Calculated properties

formula & symmetry & system & method & ⟨d$_{NN}$⟩ [Å] & z$_{max}$ − z$_{min}$ of the slab's atomic positions [Å] & shortest nearest-neighbor distance [Å] \\
\hline
Sc$_2$Ru$_3$Al intermetallic & Cmmm & (100) surface plane, 10.8 Å film & DFT (r2SCAN) & 2.654 & 8.804 & 2.616 \\